Calculated properties

Within rev-vdW-DF2, the band of the Si-O stretch of OH bonded to Si (mixed with the motion of the slab's own bonds; the lower in wavenumber of 2 such; 4 modes per cell) at the reacting site before the step O-H* + Hf(NEtMe)4 → O-Hf(NEtMe)3* + HNEtMe on amorphous SiO2 with 4.1 OH per nm² (1.5 nm² cell) (remark: such values missed their lab check in r2SCAN+rVV10; one small patch, and a learned potential made the glass) is found to have an intensity-weighted harmonic frequency ΣI_iω_i/ΣI_i of 935 cm⁻¹.